Calculated properties

According to r2SCAN+U, LiMoO<sub>2</sub> (space group I4<sub>1</sub>/amd) has a bulk modulus B<sub>0</sub> of 136 GPa.

According to r²SCAN, the (20-1) surface of Ta5Nb4Ni28 (space group C2/m) (no spin) has an E<sub>vac</sub> − E<sub>F</sub> of 4.2 eV.

According to r²SCAN, MnB<sub>4</sub> (space group Immm) has a ΔH<sub>f</sub> of -0.2 eV/atom.

According to r²SCAN, Tb<sub>2</sub>ScSe<sub>3</sub> (space group P-3m1) has a V/N of 23 Å³ per atom.

According to r²SCAN, Zn<sub>8</sub>(NH<sub>2</sub>)<sub>8</sub>ClF<sub>7</sub> (space group P1) has a r2SCAN high-frequency relative permittivity of 2.33.

According to GGA-PBEsol, CuIrTe<sub>2</sub> (space group P-3m1) has a shear modulus of 40 GPa and a Young's modulus of 108 GPa.

At the r²SCAN level, MgCoIrS<sub>4</sub>(001) (space group Imma) (spin polarization neglected) shows a γ<sub>surf</sub> of 0.9 J m⁻².

At the r2SCAN+rVV10 level, CaSn<sub>4</sub>Te<sub>5</sub> (space group Imm2) shows a bulk modulus B<sub>0</sub> of 40 GPa.

At the r2SCAN+rVV10 level, In<sub>4</sub>O<sub>6</sub>F (space group P-43m) shows a maximum local moment m<sub>max</sub> of 0.19 μB, a magnetisation μ<sub>0M</sub> of 0.08 T, an abs(P(E<sub>F</sub>)) of 99 % and an E(lowest non-FM order) − E(FM) of 9 meV per magnetic atom.

According to AMSET (on r2SCAN's bands), Ruddlesden-Popper Ba<sub>2</sub>SnO<sub>4</sub> (space group I4/mmm) (wavelength: 193, thickness: 2000, diameter: 80, bias: 5, gap: HSE06, bands: semilocal) has a photodiode electron mobility μ<sub>n</sub> of 51.3 cm² V⁻¹ s⁻¹ and a photodiode hole mobility μ<sub>h</sub> of 3.7 cm² V⁻¹ s⁻¹.

According to DD-r2SCANH with spin-orbit coupling, SrWO<sub>4</sub> (space group P2<sub>1</sub>/c) has a bandgap difference (lowest direct − fundamental, DD-r2SCANH) of 0.06 eV.

According to Boltzmann equation in PET-MAD, on a structure that the potential relaxed and DFT didn't, RbZnF<sub>3</sub> (space group Pm-3m) (temperature: 300) has a relative coherence contribution to the lattice thermal conductivity at 300 K (BTE, machine-learned potential) of 9.00 %, a fraction of the scattering of heat-carrying phonons arising from four-phonon (4ph) processes at 300 K in a Boltzmann transport calculation with a machine learning interatomic potential (MLIP) of 11.0 %, a phonon mean free path at 50% cumulative lattice thermal conductivity at 300 K (BTE, machine-learning potential) of 5.3 nm, a lattice thermal conductivity along the a axis at 300 K from the Boltzmann transport equation with a machine learning interatomic potential of 3.68 W m⁻¹ K⁻¹, a lattice thermal conductivity along the b axis at 300 K from the Boltzmann transport equation with a machine-learning potential of 3.68 W m⁻¹ K⁻¹ and a κ<sub>L</sub> along c at 300 K (MLIP-BTE) of 3.68 W m⁻¹ K⁻¹.

According to r²SCAN, TiAl3-type TaNi<sub>3</sub>(110) (spin polarization neglected) has a γ<sub>surf</sub> of 3.0 J m⁻².

According to r²SCAN, AlTiSbO<sub>6</sub> (space group P4<sub>2</sub>nm) has an α<sub>V</sub>/3 at 300 K (r2SCAN, full QHA) of 5.1 ppm/°C, a fraction of the positive contribution to thermal expansion canceled by modes with negative Grüneisen parameters at 300 K (r2SCAN) of 4 % and a κ<sub>lat</sub>/α<sub>linear</sub> (r2SCAN, 300 K) of 3.06 MW/m.

At the r²SCAN level, Ni<sub>3</sub>Ge(001) (space group Pmmn) (spin polarization neglected) shows a γ<sub>surf</sub> of 1.6 J m⁻².

According to r²SCAN, Hg<sub>2</sub>SiSe<sub>4</sub> (space group I4<sub>1</sub>/a) has a r2SCAN electron-phonon coupling constant λ at a doping of 0.1 holes per atom of 0.92, a r2SCAN ω<sub>ln</sub> for hole doping of 0.1 per atom of 4.7 meV, a superconducting critical temperature T<sub>c</sub> at a hole doping of 0.1 per atom (anisotropic theory, r2SCAN) of 3.5 K and a superconducting T<sub>c</sub> at 0.1 holes/atom (r2SCAN) of 3.0 K.